{"formula": "Ag2TeO3 (silver(I) tellurite)", "sg": "Pma2", "xc": "r²SCAN+D3(BJ)", "effective mass of electrons [m₀]": 0.72}
{"formula": "Pb6S5Te", "sg": "P3m1", "xc": "GGA-PBE", "effective mass of electrons [m₀]": 0.28}
{"formula": "SbFeO2F2", "sg": "C2/c", "case": "-1% biaxial strain in the (100) plane", "xc": "DFT-LDA", "remark": "doubtful", "effective mass of electrons [m₀]": 5.87}
{"formula": "Ti3Pt3Ge2Si", "sg": "I-4m2", "xc": "GGA-PBE", "remark": "doubtful", "effective mass of electrons [m₀]": 0.56}
{"formula": "ordered Sn0.25Si0.75O2", "sg": "Pmm2", "xc": "GGA-PBE", "effective mass of electrons [m₀]": 0.33}
{"formula": "Lu2Si2O7", "sg": "Fd-3m", "case": "-0.5% uniaxial strain along [110]", "xc": "GGA-PBEsol", "remark": "doubtful", "effective mass of electrons [m₀]": 1.13}
{"formula": "LaSi2TaO8", "sg": "I-4m2", "xc": "PW91", "remark": "doubtful", "effective mass of electrons [m₀]": 2.25}
{"formula": "ordered MgGe0.5Si0.5N2", "sg": "P21", "case": "-0.5% biaxial strain in the (010) plane", "xc": "PBE+D3", "effective mass of electrons [m₀]": 0.30}
{"formula": "ordered In0.25Al0.75N", "sg": "P3m1", "xc": "GGA-PBE", "effective mass of electrons [m₀]": 0.25}
{"formula": "cubic strontium titanium trioxide", "case": "+1% biaxial strain in the (001) plane", "xc": "GGA-PBE", "effective mass of electrons [m₀]": 0.59, "measured": "SrTiO3 (Pm-3m): electron mass 1.3 m_e (density-of-states, degenerate n-type, Schottky barrier tunnelling)"}
{"formula": "ordered Ga0.75Al0.25P", "sg": "Amm2", "case": "at 1.5 GPa", "xc": "DFT-LDA", "remark": "doubtful", "effective mass of electrons [m₀]": 0.42}
{"formula": "AsNbO4", "sg": "Cmmm", "xc": "mBJ", "effective mass of electrons [m₀]": 0.32}